Within r2SCAN meta-GGA, Hf migration by the vacancy mechanism in Ti2AlN in P63/mmc (on Al's site, paired with a vacancy of Al) is found to have a μ(Hf) at the transition state of 0 Bohr magnetons, a saddle-point relaxation volume of 7.3 Å³, a shortest Hf-Ti interatomic distance at the saddle point of 2.79 angstrom and a shortest Hf-Al interatomic distance at the saddle point of 2.92 angstrom.